BeCN2 (I-4m2), (100) surface plane, 8.9 Å thick film / WC / electron affinity: 2.12 eV
CdPb5S6 (P-3m1), (10-10) surface plane, 10.7 Å thick film / DFT (LDA) / electron affinity: 4.33 eV
SbInSeTe2 (R3m), freestanding sheet, 2L / PBEsol+D3(BJ) (remark: doubtful) / electron affinity: 4.13 eV
Ba2Se3 (Cmc21), (010) surface plane, 4.4 Å thick film / DFT-r2SCAN / electron affinity: 2.62 eV
SnGe2Se2Te (Cmc21), (110) surface plane, 11.4 Å thick film / SCAN / electron affinity: 3.68 eV
CdPb2S2Se (P1), (010) surface plane, 8.4 Å thick film / r²SCAN+rVV10 / electron affinity: 3.53 eV
Fr2AgAuCl6 (I4/mmm), (100) surface, 3.6 Å film / HISS / electron affinity: 4.38 eV
Li2TeF6 (P-31m), (10-10) surface plane, 13.1 Å thick film / DFT-r2SCAN / electron affinity: 1.60 eV
ordered Cd0.2Hg0.6Zn0.2Se (Imm2), (100) surface plane, 8.5 Å thick film / DFT-PBEsol / electron affinity: 4.61 eV
AcBr2I (Cmcm), (100) surface plane, 9.6 Å thick film / DFT-HSE06 / electron affinity: 2.66 eV
MoW2SiC4 (P3m1), (11-20) surface plane, 4.7 Å thick film / DFT-HSE06 (remark: doubtful: this k-mesh is coarse for a metal) / electron affinity: 4.38 eV
PdSrF6 (R-3m), (11-20) surface plane, 14.5 Å thick film / HISS / electron affinity: 6.09 eV